Within r²SCAN+rVV10, Co₃NiSi₈ (C2/m) (uniaxially strained by -1.2% along [001]) is found to have a volume of 12 A^3/atom. Within SevenNet-0 (machine-learned potential), MgFeCr₄O₈ (Imm2) (remark: doubtful) is found to have a volume of 11 A^3/atom. La2RuAlO6 (I4/m) was studied in GGA-PBE, where its volume equals 12 A^3/atom. MgHgIn₄S₈ (F4̄3m) (biaxially strained by +1.5% in the (110) plane) was studied in MACE-MPA-0 (machine-learned potential), where its volume equals 24 A^3/atom.